DFT results

Task: estimate the PBEsol result for Y2Ir2In [Immm] (+3% biaxial strain in the (100) plane).
Answer: volume 21.5 Å³ per atom

Task: estimate the HSE06 result for tetragonal Ca2AsCl [P4/mmm, no. 123].
Answer: volume 25.9 Å³ per atom